Simulation summary

compound & symmetry & system & theory & volume [Å³/atom] \\
\hline
NiIn2O4 & Fd-3m & no spin & r2SCAN & 12.6 \\